First-principles data

When a C atom (bonded to 3 H and Si; one of 3 alike) of intact adsorbed SiMe3(OEt) on amorphous Al₂O₃ with a surface OH density of 7.2 nm⁻² (adsorption density 0.90 nm⁻²) is calculated with r2SCAN ΔSCF on r2SCAN+rVV10 geometries (remark: not checked against measurements; one small patch, and a learned potential made the glass; the surface is metastable, as it has a lower form), the core-level C 1s binding-energy shift (relative to C bonded to 3 H and Si in gaseous SiMe3(OEt)) is 0.03 eV.
When the reaction O-Sb(NMe2)2* + H2O + H2O → O-Sb(NMe2)(OH)* + HNMe2 + H2O (co-reactant's ligand exchange; following O-H* + Sb(NMe2)3 → O-Sb(NMe2)2* + HNMe2; the grafted Sb is bonded to one O of the surface) on hydroxylated α-cristobalite SiO₂(101) with 4.9 single silanols per nm² (in-plane supercell area 1.63 nm²) is calculated with HSE06-D3(BJ)//r2SCAN+rVV10 (remark: not checked against measurements), the adsorption energy of both molecules together, before reaction, negative if bound is -1.15 eV, the reaction energy after desorption of the gaseous product, relative to the separated reactants is -0.13 eV, the reaction energy at the most stable site found, from separated reactants to separated products is -0.31 eV, the reaction energy from separated reactants to adsorbed products, before desorption is -0.98 eV and the E_des (both gaseous products together) is 0.85 eV.
We ran rev-vdW-DF2 on an antiparallel bilayer of MgBr2 on GaSe in AbbA CbA stacking (sites lettered from the bottom, anions in capitals, strained to a common lattice) (remark: not checked against measurements; sensitive to the choice of valence shells) and found that its relative stacking energy (AbbA BaC set to zero) is -1.99 meV per unit cell and its interlayer distance between facing atomic planes is 3.250 Å.
We ran HSE06 on a Si DB (three Si back bonds) with the DB atom replaced by N near the SiO₂/Si(001) interface (d_int = 0.8 Å (in Si, from interface #2)) (remark: one site in one model) and found that its spin-only total magnetic moment of the supercell, charge state -2 is 0.00 Bohr magnetons, its N–Si bond length, the shortest bond of the N atom, in charge state -2 is 1.653 Å and its IAO charge of the N atom, charge state -2 is -1.10 e.
When the band of the antisymmetric Mo-C stretch of C bonded to Mo and O (the lower in wavenumber of 2 such; 2 modes per cell) at the reacting site after the step Mo(CO)6 → Mo(CO)5* + CO on hydroxylated monoclinic HfO2(-111), with 2.3 terminal OH and 2.3 bridging OH per nm² (1.3 nm² cell) is calculated with rev-vdW-DF2 (remark: the product may have lower forms), the average bond length for the stretching mode is 2.072 Å.
We ran DD-PBE0 on HSE06 geometries on a substitutional lanthanum impurity at the zirconium site adjacent to a substitutional lanthanum impurity at the hafnium site (La_Zr–La_Hf) in ordered Hf₀.₅Zr₀.₅O₂ (space group #7) (polar orthorhombic phase, Hf and Zr in alternate (001) planes, charge -1, spin 1/2, about C1 symmetry, nucleus: Hf with 7 O at 1.99 to 2.23 Å, 2.21 Å from the atom with the most spin) (remark: this charge is never the stable one; the defect's images may have set the spin's place) and found that its integrated spin magnetization in the atom's Voronoi volume is -0.017 electrons.
We ran r2SCAN+rVV10 on antipolar orthorhombic (Pbca) HfO₂ co-doped with 6.25 cat.% Mg and 12.5 cat.% Nb (fully relaxed, single Hf₂₆Nb₄Mg₂O₆₄ SQS) and found that its average volume per cation is 32.48 Å^3.
We ran r2SCAN+rVV10 on monoclinic (P21/c) HfO₂ with La on 3.12% and Y on 3.12% of cation sites and compensating vacancies on 1.56% of O sites (fully relaxed, single Hf₃₀LaYO₆₃ SQS) (remark: not checked against measurements) and found that its E − E_Pca2_1 is -24.5 meV per formula unit.
When an O vacancy with added 2 F near the interface of SiO2 on Si0.75Ge0.25(001) strained to Si (z = 0.4 Å into amorphous SiO₂, with z = 0 at interface 1) is calculated with HSE06 (remark: one site in one model; one charge is only metastable; this method missed its lab check), the thermodynamic charge-state transition energy (+2/0) from the valence band top of Si₀.₇₅Ge₀.₂₅ is -0.69 eV.
When the reaction Zr(CH3CN)2* + 4 F* → ZrF4(CH3CN)2(g) at the added Zr atom (originally bonded to 6 F) on β-ZrF4(100) with one added ZrF4 unit (1.54 nm² cell) is calculated with ωB97M-V//r2SCAN+rVV10 (remark: not checked against measurements), the etch product desorption energy is 3.49 eV.
When an MFM capacitor at V = 0 (film: Pca21 Hf₀.₅Zr₀.₅O₂ (001), both electrodes: TiN (111) with Ti termination) (8 cation planes thick, ordered alloy, rock-salt TiN strained to fit the film, abrupt single-domain model, polarization counted from cubic fluorite, with Ti in place of all the outermost cations at its top interface, polarized away from the top interface) is calculated with r2SCAN+rVV10 (remark: not checked against measurements; the film became distorted at an interface; the reference film became distorted at an interface), the change in electron barrier height at the top interface relative to the stoichiometric interface is 0.36 eV.
We ran DD-PBE0 on HSE06 geometries on As on N's site next to Zn on Ga's site in wurtzite GaN (space group P63mc) (charge 0, spin 1/2, about Cs symmetry, nucleus: Ga with 3 N at 1.92 to 1.93 Å and 1 As at 2.29 Å, 2.29 Å from the atom with the most spin) (remark: the isotropic part lacks core polarization) and found that its ⁶⁹Ga isotropic hyperfine coupling is -40.1 MHz and its anisotropic part (A∥ − a_iso)/2 of the ⁶⁹Ga hyperfine interaction is 3.42 MHz.